Computed values

HSE06 with 50% exact exchange run on rubidium auride [Pm-3m], share: 50 finished: band gap calculated using HSE06 with 50% Hartree–Fock exchange = 0.40 eV
HSE06 with 50% exact exchange run on Li3La2Bi3 [R-3m], share: 50 finished: band gap calculated using HSE06 with 50% Hartree–Fock exchange = 0.32 eV